Computed values

HfO₂ (#29), Ti_Hf–Sc_Hf, charge 0, spin 1/2, about C1 symmetry, nucleus: O with 1 Ti at 2.03 Å and 2 Hf at 2.08 to 2.16 Å, 2.56 Å from the atom with the most spin by HSE06 hybrid DFT (remark: a lower, rearranged state exists; the electron may be partly the host's own) → smallest-magnitude principal value of the ¹⁷O hyperfine tensor 0.66 MHz, ¹⁷O A-tensor eigenvalue of intermediate magnitude 1.19 MHz, largest-magnitude principal value of the ¹⁷O hyperfine tensor -32.3 MHz, core contribution to the ¹⁷O Fermi contact term 9.36 MHz